1. scandium niobium silicide (Sc₂Nb₃Si₄) (space group P2₁/c, no. 14): r2SCAN real part of the dielectric function at 633 nm 4.5, ε_2 at 633 nm 20
2. scandium nickel germanide (ScNiGe) (space group Pnma, no. 62): r2SCAN real part of the dielectric function at 633 nm 4.4, ε_2 at 633 nm 17
3. intermetallic Sc₂Mg (space group P3̄m1, no. 164): r2SCAN real part of the dielectric function at 633 nm -2.8, ε_2 at 633 nm 17
4. barium hafnium selenide (BaHfSe₃) (space group P6₃/mmc, no. 194): r²SCAN+rVV10 real part of the dielectric function at 633 nm 8.5, ε_2 at 633 nm 1.7
5. intermetallic CaHfTiIr₂ (space group I4̄m2, no. 119): r2SCAN real part of the dielectric function at 633 nm 3.6, ε_2 at 633 nm 16
6. intermetallic ScMg₅Cu₆ (space group Cmmm, no. 65): r2SCAN real part of the dielectric function at 633 nm -18, ε_2 at 633 nm 16
7. intermetallic LaAu₅Ga₂Sn (space group P4/mmm, no. 123): r2SCAN real part of the dielectric function at 633 nm -2.5, ε_2 at 633 nm 18
8. BaNi6As2 (space group P4/mmm): r2SCAN real part of the dielectric function at 633 nm -7.5, ε_2 at 633 nm 16
9. Cu₂AuSiSe₄ (space group I4̄2m, no. 121): r2SCAN real part of the dielectric function at 633 nm 6.5, ε_2 at 633 nm 0.80
10. intermetallic CaNi₄Ir (space group Cmmm, no. 65): r2SCAN real part of the dielectric function at 633 nm -7.8, ε_2 at 633 nm 27
11. La2Ni3RuSn4 (space group P-4m2): r2SCAN real part of the dielectric function at 633 nm -2.8, ε_2 at 633 nm 17
12. Ni5AlSb (space group P4/mmm): r2SCAN real part of the dielectric function at 633 nm -13, ε_2 at 633 nm 21